{"formula": "O8Pb2Ti3", "sg": "No. 12", "xc": "DFT-r2SCAN", "magnetic moment [μB/atom]": 0.00}
{"formula": "N11Sb4Sc12", "sg": "No. 164", "xc": "DFT-r2SCAN", "density [g/cm³]": 5.03, "energy above competing phases [meV/atom]": 57, "cohesive energy [eV/atom]": 5.92, "states at Fermi level [per eV per atom]": 0.14}
{"formula": "N2TiZr", "sg": "No. 194", "case": "(10-12) facet", "xc": "DFT-r2SCAN", "surface energy [J/m2]": 1.87}
{"formula": "tricalcium phosphate", "sg": "No. 148", "xc": "DD-r²SCANH", "excess of the least direct gap over the band gap by DD-r2SCANH [eV]": 0.05}
{"formula": "Mg2ZnP2", "sg": "I-42d", "xc": "DFT-r2SCAN", "volume [Å³/atom]": 20.5}
{"formula": "BeN2Sn", "sg": "No. 33", "xc": "DFT-r2SCAN", "calculated least direct gap [eV]": 1.80}
{"formula": "GaPtZn2", "sg": "No. 194", "xc": "r²SCAN+rVV10", "bulk modulus [GPa]": 140}
{"formula": "CdFePt2", "sg": "No. 139", "xc": "DFT-r2SCAN", "shear modulus [GPa]": 65, "Young's modulus [GPa]": 174}
{"formula": "CsHf2SeTe3", "sg": "No. 11", "xc": "r²SCAN+rVV10", "volume [Å³/atom]": 35.5}
{"formula": "WNiPt", "sg": "C2/c", "xc": "DFT-r2SCAN", "formation energy [eV/atom]": -0.20}
{"formula": "FePd2Sc6", "sg": "No. 189", "case": "H_{i} center", "xc": "DFT-r2SCAN", "binding energy of one added H atom [eV]": 0.44, "volume that one added H atom takes up [Å³]": -8.5, "change of the cell's net moment with one H atom added [μB]": -0.80}
{"formula": "Pd4Hg3Cd", "sg": "I4/mmm", "xc": "DFT-r2SCAN", "shear modulus [GPa]": 38, "Young's modulus [GPa]": 105}
{"formula": "InTe2Y", "sg": "No. 166", "xc": "r²SCANh", "calculated least direct gap [eV]": 1.49, "calculated band gap with spin-orbit coupling [eV]": 0.55, "density [g/cm³]": 5.57, "energy above competing phases [meV/atom]": 26}
{"formula": "As8CoPt3", "sg": "No. 148", "xc": "DFT-r2SCAN", "density [g/cm³]": 9.86, "energy above competing phases [meV/atom]": 44, "cohesive energy [eV/atom]": 4.18, "states at Fermi level [per eV per atom]": 0.39}
{"formula": "CsCuNd2Se4", "sg": "No. 63", "xc": "DFT-HSE06", "formation energy [eV/atom]": -1.73}
{"formula": "RbCuS4", "sg": "C2/c", "case": "(041) surface", "xc": "DFT-r2SCAN", "surface energy [J/m2]": 0.18}